Simulation summary

tavorite LiFeSO4F (space group P-1) was studied in r2SCAN, where its a-axis length equals 5.160 Å, its b-axis length equals 5.472 Å and its lattice parameter c equals 7.217 Å.
The (100) surface of Fe2Pt4Ni3 (space group C2/m) (7.8 Å film) was studied in r2SCAN, where its surface energy σ equals 2.05 J m-2.